With ωB97M-V/SMD//B3LYP-D4, we obtain for HCl-induced Zr–N bond rupture in the oxidized zirconium nitride surface model Zr(OH)3-NHZr(OH)3 under aqueous conditions (explicit solvation by 3 extra waters, 1 molar etchant in preassociated form, bond from metal to entering group formed first) (remark: this method missed its lab check; rough, as its top isn't a saddle; the metal has fewer neighbors than in many solids, so may react far more easily than its film; the metal may hold too few waters; ωB97M-V's barriers on metals are below measured ones; forms with a further bridge, which can be much lower, were left out) a Gibbs energy barrier at 25 °C (largest rise from the reactants or any minimum reached first) of 69.0 kJ/mol and a log10 of the Eyring rate per bond in s⁻¹ (25 °C, 1 mol/L of preassociated etchant) of 0.7. Calculations on a Ni dopant on an Al site (NiAl) in alpha-aluminium oxide [No. 167] (defect density 1e20 cm-3, -1 charge state, 2 unpaired spins, electron-phonon scattering not included) with HSE06 (partly with r2SCAN force constants) + T-matrix and Boltzmann transport (remark: the same calculation in r2SCAN missed its lab check on dopants that give free carriers; the defect's scattering is probably a little low; leaves out scattering by the defect's spin or reorientation) yield a mean phonon-defect scattering rate (2 THz) of 0.20 ns⁻¹, a mean phonon-defect scattering rate (3 THz) of 1.3 ns⁻¹, a mean phonon-defect scattering rate (4 THz) of 6.0 ns⁻¹, a mean phonon-defect scattering rate (6 THz) of 97 ns⁻¹, a mean phonon-defect scattering rate (8 THz) of 98 ns⁻¹ and a mean phonon-defect scattering rate (12 THz) of 93 ns⁻¹. With transition-state theory on HSE06-D3(BJ)//r2SCAN+rVV10, we obtain for tricarbonyl(trimethylenemethane)ruthenium adsorbed on a full inhibitor layer of acetic acid (bound by AcOH + OH* → C2H3O2* + H2O; 4.1 per nm²) on amorphous TiO2 with 4.1 OH per nm² (1.46 nm² cell) (remark: not checked against measurements; one patch of a glass that a learned potential made; with estimated vibrations) a Arrhenius activation energy of molecular desorption (250 °C) of 0.79 eV, a log10 of the rate constant of molecular desorption in s⁻¹ (150 °C) of 8.1, a log10 of the rate constant of molecular desorption in s⁻¹ (250 °C) of 10.0 and a log10 of the rate constant of molecular desorption in s⁻¹ (350 °C) of 11.2. With transition-state theory on RPBE with r2SCAN+rVV10's prefactor, we obtain for a single Ir adatom at an Al-substituted B-type step of Ir(111), with every second edge atom replaced by Al (remark: the same calculation in r2SCAN+rVV10 missed its lab check on barriers; the adatom is metastable, as it's lower once it enters or rearranges the surface; the added element's arrangement is assumed) a rate per path of hopping along the step's foot (25 °C) of 0.089 s⁻¹, a rate per path of hopping along the step's foot (100 °C) of 40 s⁻¹, a rate per path of hopping along the step's foot (250 °C) of 43000 s⁻¹ and a rate per path of hopping along the step's foot (400 °C) of 2.1e+06 s⁻¹. Calculations on intact adsorbed SO2 on clean (100) surface of silicon with p(2×2) ordering of buckled dimers (at a coverage of 0.85/nm²) with r2SCAN on r2SCAN+rVV10 geometries yield a shift of the vacuum level by the adsorbate (relative to the adsorbate-free surface) of 0.16 eV. With rev-vdW-DF2, we obtain for the reaction Pt(PF3)2* → Pt(PF3)* + PF3* on Si-terminated PtSi(011) (axes b < a < c) (remark: this method missed its lab check) an activation barrier from the adsorbed reactant of 0.89 eV. With ωB97M-V without VV10//ωB97X-D3(BJ), we obtain for gaseous Ge(vinyl) (name: vinylgermanium) a dipole moment of 0.84 D. With rev-vdW-DF2, we obtain for the reaction SiN(CH3)2* + H* → HN(CH3)2* + Si* on Si-terminated MnP-type RhSi(011) (axes b < a < c) (remark: this method missed its lab check; only an estimate, as no saddle converged) an activation barrier from the separately adsorbed reactants of 0.77 eV.